First-principles data

Formula; Space group; Case; Theory; Remark; Result
low-cristobalite SiO₂ (101) facet terminated by single silanols at 4.9/nm²; -; adsorbed product of the step O-SbCl2* + H2O → O-SbCl(OH)* + HCl (earlier: SbCl3 binds at O-H and loses Cl as HCl), coverage = 0.61/nm2; r²SCAN on r²SCAN+rVV10 geometries; the product may have lower forms; adsorbate-induced vacuum level shift relative to the adsorbate-free surface -0.11 eV
a-GaZnO (Ga:Zn = 1:5); -; "Zn atom (bonded to 4 O; 3.98 Å from the defect) at an O vacancy holding two H (charge 0; as two H on metals; the missing O was bonded to 4 Zn; nearest metals Zn at 2.0 Å, Zn at 2.1 Å, Zn at 2.4 Å, Zn at 2.8 Å and Zn at 2.9 Å)"; HSE06 on r²SCAN geometries; "such values missed their lab check; a learned potential made the glass; includes a lasting rearrangement of the glass"; ⁶⁷Zn NMR quadrupolar coupling parameter C_Q -18.4 MHz
β-Ga₂O₃; -; Ga monovacancy adjacent to a F-for-O substitution (V_Ga–F_O), mean bond lengths 1.84 Å to the 4 O neighbours of the Ga site and 1.91 Å to the 3 Ga neighbours of the O site, net magnetization 1 μB at charge -1 and 0 μB at charge -2, metastable configuration of charge -2; HSE06; such values missed their lab check; "E(q = -1, Req of q = -2) − E(q = -1, Req of q = -1) 1.22 eV; electron–phonon coupling strength (Huang–Rhys factor) in charge state -1, from the geometry of charge state -2 30; effective phonon energy at charge -1, -1/-2 configuration coordinate 36 meV; E(q = -2, Req of q = -1) − E(q = -2, Req of q = -2) 1.30 eV; electron–phonon coupling strength (Huang–Rhys factor) in charge state -2, from the geometry of charge state -1 29; effective phonon energy at charge -2, -1/-2 configuration coordinate 39 meV"
near-interface V_O, SiO₂ on Si-strained Si₀.₇₅Ge₀.₂₅(001); -; 5.7 Å into the amorphous SiO2 from interface 1, total charge 0, reaction: Si-Si + HCl → Si-Cl + H-Si; r²SCAN; "one path at one site in one model; an end point may not be fully relaxed; may include a change elsewhere in the stack; not checked against measurements"; energy of the reaction-path end point relative to the neutral site and HCl at infinite separation -1.31 eV
hexagonal GaN; -; O-for-N substitution adjacent to a B-for-Ga substitution (O_N–B_Ga), charge +1, Cs symmetry, local vibrational mode: the 3rd highest of 10, mostly of atoms other than the defect's B and O; PBEsol at r²SCAN's lattice; -; ω_harm 785 cm-1
TaN; No. 189; diffusion of interstitial Ar, the diffusing argon pushes a host nitrogen atom off its site and takes its place along the way; r²SCAN; "not checked against measurements; the small cell strains the interstitial, raising its energy; the small cell strains the saddle, raising its energy; a lower path may have been missed"; "migration energy Em along [001] excluding zero-point energy 3.33 eV; Em along [001] (with ZPE) 3.29 eV"
NiSi₂; No. 225; diffusion of interstitial Nb; optB86b-vdW on r²SCAN geometries; "not checked against measurements; a lower path may be missing"; "activation energy for migration in three dimensions 5.00 eV; transition-state solution energy of Nb, highest saddle, vs. elemental bulk Nb 4.98 eV"
ZnInGaO₄; No. 160; Ti-for-Zn substitution (Ti_Zn), ordered model, q = +2, n_def = 1×10²⁰ cm⁻³, without phonon-carrier scattering; PBEsol (partly with r²SCAN force constants) + T-matrix and Boltzmann transport; "the same calculation in r2SCAN missed its lab check on dopants that give free carriers; the defect's scattering is probably a little low; the real, disordered material conducts heat much less well"; "mean defect-induced phonon scattering rate at 0.5 THz 0.013 ns⁻¹; mean defect-induced phonon scattering rate at 1.5 THz 2.5 ns⁻¹"
MoP; No. 187; vacancy-assisted Ag migration, substitutional on the Mo site, paired with a Mo vacancy, chemical potentials limited by the elemental phases or spontaneous vacancy formation, competing compounds neglected; optB86b-vdW on r²SCAN geometries; "the same calculation in r2SCAN missed its lab check; a structure wasn't relaxed in its final electronic state; diffusion in real samples may be far faster"; "diffusion activation energy at the equilibrium vacancy concentration under Mo-rich conditions 5.91 eV; diffusion activation energy at the equilibrium vacancy concentration under P-rich conditions 4.54 eV"
amorphous In-Ga-Zn oxide (In:Ga:Zn = 2:3:1); -; "O atom (bonded to 1 In and 2 Ga; 3.57 Å from the defect) at interstitial H (charge +1; as a hydroxyl; nearest metals Ga at 2.5 Å, In at 2.6 Å, In at 2.8 Å, In at 2.8 Å and In at 3.1 Å)"; LAK on r²SCAN geometries; "such values missed their lab check; a learned potential made the glass"; ¹⁷O quadrupole coupling C_Q (eQV_zz/h) 5.66 MHz
a single O adatom on bare TaC(100); -; -; r²SCAN+rVV10; -; "shortest distance to an Ta atom at the transition state of the lowest-barrier hop 1.88 Å; vertical distance above the clean surface's outermost atom at the saddle of the minimum-barrier hop 1.51 Å; net Bader charge at the saddle point of the lowest-energy hopping path -1.09 e; magnitude of the adatom's Hirshfeld magnetic moment (spin only) at the easiest hop's transition state 0.00 Bohr magnetons"
Al₀.₂₅Ga₀.₇₅N with Si₃N₄ films on its polar faces; -; "N atom (bonded to 4 Si at 1.73 to 1.93 Å; 5.0 Å from the defect's centre; 5.5 Å into the amorphous Si3N4 from the interface at the metal face (0001) of Al0.25Ga0.75N) at an N vacancy (charge +3; 3.7 Å into the amorphous Si3N4 from the interface at the N face (000-1) of Al0.25Ga0.75N) in a stack"; HSE06 ΔSCF; "atoms' shifts narrowly missed their lab check; one small model of the interface; includes a wider rearrangement of the stack; atoms move off their sites; a bond of the stack has broken; includes this model's interface dipole"; N 1s XPS peak shift towards higher binding energy from the mean peak position inside defect-free Al₀.₂₅Ga₀.₇₅N 2.97 eV
bare Ge(100) p(2x2) slab with tilted dimers; -; one impact of a neutral 25 eV Ar atom, arriving at 90° to the surface plane, directed at a point 0.1 Å from the highest germanium atom, line of approach 0.10 Å from top Ge and 1.87 Å from Ge 1.6 Å down from the top, target at 0 K, depths beneath the host's outermost atom, negative toward the vacuum; r²SCAN molecular dynamics; "the slab is thin for this impact; one trajectory, not a mean"; "depth coordinate of the projectile at time 54.9 fs -1.86 Å; depth coordinate of the projectile at time 74.8 fs -2.43 Å"
a-InGaO (In:Ga = 1:1); -; "In atom (with a share of the trapped electrons; neighbours O at 2.11, 2.16, 2.19 and 2.44 Å; nearest metal Ga at 2.57 Å; 1.87 Å from the defect) at an O vacancy with one H 2.4 Å away (charge -1; as H on metal; the missing O was bonded to 1 In and 2 Ga; the metals nearest to the vacant site are Ga at 1.3 Å, In at 1.9 Å, Ga at 2.2 Å, Ga at 3.6 Å and In at 3.6 Å)"; HSE06 on r²SCAN geometries; "such values missed their lab check, which had only other elements; a learned potential made the glass; metals trap two of the electrons, and in HSE06 such forms are almost never as stable as charge +1"; "QCC C_Q for In-115 -387 MHz; asymmetry parameter η of the electric field gradient tensor 0.70"
gaseous SnOF; -; name: fluorooxotin; binary-encounter-Bethe (BEB) theory on G0W0 levels//ωB97X-D3(BJ); not checked against measurements; "100 eV total electron ionisation (EI) cross-section 6.32 Å²; 200 eV total electron ionisation (EI) cross-section 5.29 Å²; 500 eV total electron ionisation (EI) cross-section 3.26 Å²; 1000 eV total electron ionisation (EI) cross-section 2.01 Å²"
LiF(100); -; ligand transfer F* + SiHCl3 → Cl* + SiHFCl2, which hands Cl to a top Li atom (originally bonded to 5 F), 1.18 nm² cell; transition-state theory on rev-vdW-DF2//r²SCAN+rVV10; "r2SCAN+rVV10 missed its lab check on barriers; the saddle may be that of another motion"; "log10 of the gas-surface reaction rate per open site in s⁻¹ at 1 Torr and 150 °C, gas phase as the initial state -6.5; log10 of the gas-surface reaction rate per open site in s⁻¹ at 1 Torr and 250 °C, gas phase as the initial state -5.1; log10 of the gas-surface reaction rate per open site in s⁻¹ at 1 Torr and 350 °C, gas phase as the initial state -4.1; log10 of the unimolecular rate constant in s⁻¹ at 150 °C, adsorbed state to transition state 2.0; log10 of the unimolecular rate constant in s⁻¹ at 250 °C, adsorbed state to transition state 3.9; log10 of the unimolecular rate constant in s⁻¹ at 350 °C, adsorbed state to transition state 5.2"
a-GaZnO (Ga:Zn = 1:1); -; "O atom (bonded to 2 Ga and 1 Zn; 3.90 Å from the defect) at interstitial H (charge +1; as a hydroxyl; nearest metals Ga at 2.4 Å, Ga at 2.5 Å, Zn at 2.8 Å, Zn at 2.8 Å and Ga at 3.0 Å)"; LAK on r²SCAN geometries; "such values missed their lab check; a learned potential made the glass"; ¹⁷O quadrupole coupling C_Q (eQV_zz/h) 3.79 MHz
W on Ga's site with added H near the interface of amorphous SiO2 on β-Ga2O3(-201); -; 2.6 Å inside β-phase Ga₂O₃ from interface #1; HSE06; "one site in one model; includes a wider rearrangement of the stack; not checked against measurements"; "binding energy Eb referenced to an isolated H atom, positive for a bound state, with the defect charge unchanged at 0 1.98 eV; binding energy (positive if bound) relative to a free H atom (Fermi level at the CBM of β-Ga2O3) 1.98 eV"
free-standing HfO₂ slab (parent phase: tetragonal P42/nmc, orientation: (101), cation layers: 3); -; indexed with a = 3.6 Å, b = 3.6 Å, c = 5.2 Å, coverage of 4 H₂O per 45 Å² on each surface; HSE06 on r²SCAN+rVV10 geometries; "not checked against measurements; the bare film is only metastable; it may have no barrier to the lower form; sensitive to the arrangement of H; only metastable"; ionization potential change ΔI compared with the bare slab (bulk valence band top to vacuum level, both faces averaged) -1.93 eV
amorphous 2:1:3 indium-gallium-zinc oxide; -; "O atom (bonded to 2 Ga and 1 Zn; 3.25 Å from the defect) at interstitial H (charge -1; as a hydroxyl; nearest metals Zn at 2.4 Å, Ga at 2.4 Å, Zn at 2.4 Å, Zn at 2.7 Å and Ga at 3.1 Å)"; r²SCAN; "not checked against measurements; a learned potential made the glass; it may ionize in a larger cell; metals trap two of the electrons, and in HSE06 such forms are almost never as stable as charge +1; without the cell's charged background, about 0.2 eV higher per unit of positive charge; with the core hole its sign may differ"; "initial-state O 1s core-level shift (CLS) from the mean O binding energy in the defect-free film 0.39 eV; initial-state chemical shift of the O 1s XPS binding energy from the same atom's defect-free value 0.06 eV"
surface obtained from clean α-Al₂O₃(11̄02) by exchanging 1.6 O/nm² for 2 Br apiece; -; removal of one surface atom as AlBr3(g), in-plane supercell area: 1.22 nm2; HSE06//r²SCAN+rVV10; "not checked against measurements; a rebuilt layer, which a real surface needn't reach; an upper bound"; energy cost of removal at the easiest site found, with any ligands abstracted from the surface 3.44 eV
Si (Fd-3m) doped with 0.781 at.% substitutional Pb (3.9×10²⁰ cm⁻³); -; without spin-orbit coupling, periodic arrangement of neutral dopant atoms, undoped bulk r2SCAN cell dimensions; r²SCAN; not checked against measurements; free carriers per dopant in the host bands 0.00
In2O3 (Ia-3) with Ce on 6.25% of the In sites (1.9×10²¹ cm⁻³); -; periodic array of neutral dopants, site beside 6 O, at the undoped r2SCAN lattice, site symmetry 2, no spin-orbit coupling; TASK on r²SCAN geometries; not checked against measurements; calculated band gap of the pristine host 2.665 eV
rutile SnO2; P42/mnm; Ga on Sn's site next to In on Sn's site, charge -1, spin 1/2, about Cs symmetry, nucleus: Sn with 6 O at 2.01 to 2.16 Å, 2.16 Å from the atom with the most spin; PBEsol on HSE06 geometries; -; Voronoi spin population of the atom -0.006 electrons